Computed values

Ca2CoTcO5 (Pnma)
functional: r²SCAN
net magnetic moment μ: 0.00 μB/atom

tetragonal Cr2Rh4ZnGe (P4/mmm)
functional: GGA-PBE
ΔEf: -0.30 eV atom⁻¹

YAgO2 (R-3m)
functional: r²SCAN
cell volume per atom: 16.5 Å³ per atom

KNaS2O7 (C2)
functional: HSE
calculated Eg (direct): 7.15 eV
mass per unit volume: 2.08 g/cc
formation energy ΔEcp relative to the most competing phases: 16 meV atom⁻¹

Cu2ZnGa2S5 (C222)
functional: HSE
calculated band gap: 2.19 eV

tetragonal LaInTe2 (I41md)
functional: HSE
cell volume per atom: 31.2 Å³ per atom

monoclinic Li2(N3)Cl (P21/m)
functional: GGA-PBE
net magnetic moment μ: 0.00 μB/atom

Cs2CdRuTe4 (I-42m)
functional: r²SCAN+rVV10
ΔEf: -0.55 eV atom⁻¹

Gd2MgPb2 (P4/mbm)
functional: r²SCAN
maximum on-site magnetic moment: 7.22 μB
μ_0M_s: 0.00 T
absolute spin polarisation at the Fermi level: 0.0 %
magnetic energy difference ΔE = E_other − EFM (lowest-energy other order): -31 meV per magnetic atom

triclinic C20Sb3O2F5 (P1)
functional: r²SCAN+rVV10
bulk modulus K: 75 GPa

YNiSn (Pnma)
functional: GGA-PBE
net magnetic moment μ: 0.00 μB/atom

cubic K4CaU3O12 (Im-3m)
functional: HSE
calculated band gap: 4.04 eV